DFT results

LDA run on Li2BaSiO4 (I-42m, tetragonal) (remark: doubtful: it includes the strain energy of another functional's geometry) finished: enthalpy of formation = -2.92 eV per atom
r²SCAN run on ordered AlAs0.5Sb0.5 (Pmm2, orthorhombic) finished: enthalpy of formation = -0.41 eV per atom
PET-OMat-S (machine-learned potential) run on Sc4In2AsTe (Cmmm, orthorhombic) finished: enthalpy of formation = -0.63 eV per atom
HSE run on gold aluminum telluride AuAlTe2 (I-42d, tetragonal) finished: enthalpy of formation = -0.41 eV per atom
HSE run on indium bismuth phosphide In4BiP3 (P-43m, cubic) (remark: doubtful: it includes the strain energy of another functional's geometry) finished: enthalpy of formation = -0.19 eV per atom
PET-OMat-S (machine-learned potential) run on intermetallic Sc2AgZn (Cmcm, orthorhombic) finished: enthalpy of formation = -0.34 eV per atom
r2SCAN+rVV10 run on gallium indium sulfide GaInS3 (Cmc2_1, orthorhombic) (remark: doubtful: it includes the strain energy of another functional's geometry) finished: enthalpy of formation = -0.85 eV per atom
PET-OMat-S+D3(BJ) (machine-learned potential) run on HfSnSSe3 (Cm) finished: enthalpy of formation = -0.94 eV per atom
BEEF-vdW run on intermetallic WIr2Cu (I4/mmm, tetragonal) finished: enthalpy of formation = -0.15 eV per atom
GGA-PBEsol run on TaGaAs (P4/nmm) finished: enthalpy of formation = -0.39 eV per atom
BEEF-vdW run on Ca2N2H (C2/c, monoclinic) finished: enthalpy of formation = -0.60 eV per atom
r2SCAN+rVV10 run on Hg4ZnS2Te3 (R3m, rhombohedral) finished: enthalpy of formation = -0.24 eV per atom